First-principles data

AlAs, tungsten in an interstitial position (W_i); DD-RSH-CAM (remark: a lower state may be missing; this method missed its lab check on levels); ZPL position for hole capture by a center of charge 0 1.20 eV; relaxation energy E_rel (hole capture, initial charge 0) 0.18 eV; average phonon energy for hole capture in charge state 0 40 meV; lower-bound estimate of the Huang–Rhys parameter S for hole trapping in charge state 0 4.6; classical hole capture barrier (q = 0) 1.40 eV; emission maximum assuming radiative hole capture by a center of charge 0 1.02 eV
m-HfO2, sulfur-for-oxygen substitution (S_O), 3-fold Hf-coordinated O site, mean distance 2.08 Å, total magnetic moment 1 μB for q = +5 and 0 μB for q = +4; r2SCAN (remark: it has rearranged away from the named sites; one charge is never the lowest (negative U); the same atoms are lower as another defect; an unsure charge correction; one charge would lose its carrier to a band; from an extrapolated curve; such values missed their lab check); relaxation energy in charge state +5, from the equilibrium geometry of charge state +4 1.08 eV; electron–phonon coupling strength (Huang–Rhys factor) in charge state +5, from the geometry of charge state +4 30
Cu(111) (clean surface), (dimethylamino)dimethyl(3,3,3-trifluoropropyl)silane adsorbed, A = 0.88 nm² per cell; optB88-vdW//r2SCAN+rVV10 (remark: not checked against measurements; crowded by its periodic images); adsorption energy for molecular (undissociated) adsorption, negative if favourable -1.02 eV
hydroxylated (111) surface of bixbyite-type Y2O3 with a bridging OH coverage of 3.1 nm⁻², surface Y atom (bonded to 5 O, and to S of the adsorbate; 1.5 Å below the adsorbate-free surface's top heavy atom; one of 3 alike) beside the adsorbed product of the step OH* + EtSH → SEt* + H2O, adsorption density 0.52 nm⁻²; HSE06 ΔSCF on r2SCAN+rVV10 geometries (remark: its lab check passed, but had no case like this; the product may have lower forms; less sure for a transition metal in a compound); Y 3d5/2 binding energy shift relative to the substrate peak 0.25 eV
HCl adsorbed on Si-terminated PtSi(011) (axes b < a < c); RPBE//rev-vdW-DF2 (remark: the same calculation in rev-vdW-DF2 missed its lab check); energy of adsorption (negative = exothermic) 0.05 eV
dissociation of AsOF2⁻ into AsOF⁻ and F in the gas phase; ωB97M-V//ωB97X-D3(BJ) (remark: not checked against measurements); ΔE_diss(0 K) 5.22 eV
the gas-phase dissociative ionization e⁻ + SFCl → SF + Cl⁺ + 2 e⁻; ωB97M-V//ωB97X-D3(BJ) (remark: not checked against measurements); thermodynamic threshold (T = 0 K) 15.84 eV
reaction Mo(CH2CHCH2)Cp(CO)2* → MoCp(CO)2* + CH2CHCH2* on Mo(110) precovered with 4.6 H per nm², in-plane cell area 1.75 nm²; harmonic transition-state theory on RPBE//rev-vdW-DF2 (remark: only an estimate, as no saddle converged; may be too fast, as any rise to the separated fragments isn't counted); log10 of the reactive sticking probability at 300 °C, assuming no blocking by the layer 0.0
amorphous InGaZnO4 (cooled at 3 K/ps), O atom (bonded to 2 In and 2 Ga; 3.92 Å from the defect) at interstitial H (charge -1; as a hydroxyl; nearest metals Ga at 2.4 Å, In at 2.5 Å, In at 2.8 Å, In at 3.2 Å and Zn at 3.3 Å); r2SCAN (remark: such values missed their lab check; a learned potential made the glass; it may ionize in a larger cell; metals trap two of the electrons, and in HSE06 such forms are almost never as stable as charge +1; includes a lasting rearrangement of the glass; the sign means little, as η is near 1); C_Q (e²qQ/h) of ¹⁷O 2.09 MHz; quadrupole asymmetry parameter η 0.99
the reaction CH3CH2CH2* → CH3CH2CH* + H* on Al-terminated Al3Ta(110); r2SCAN+rVV10//rev-vdW-DF2 (remark: not checked against measurements); reaction energy relative to isolated adsorbed species, without coadsorbate interactions 0.64 eV
zinc-blende SiGe (F-43m), B on Si's site next to a vacancy of Ge, an ordered alloy, net spin 0 μB at charge -1 and 1 μB at charge -2; DD-r2SCAN (remark: the same atoms are lower as another defect; the spin is unsure; the pair isn't bound at some charges; such values missed their lab check); vertical photoionisation energy for electron release from charge state -2 0.37 eV; vertical optical emission energy, defect to valence band, charge -2 before capture 0.72 eV; vertical hole photoionization energy of the defect in charge state -1 1.09 eV
amorphous Al2O3 surface with F at an areal density of 7.2 atoms/nm², surface F atom (bonded to 2 Al; 1.5 Å below the adsorbate-free surface's top heavy atom) beside reacted NF3 (split into NO (with O from the slab, with no bond to the surface) and 3 × F (on Al)), adsorption density 0.90 nm⁻²; HSE06 ΔSCF on r2SCAN+rVV10 geometries (remark: its lab check passed, but had no case like this; one small patch, and a learned potential made the glass; the surface is metastable, as it has a lower form; other products may be lower); F 1s BE (vs. E_vac of the adsorbate-free surface, one-point calibration to experiment) 692.13 eV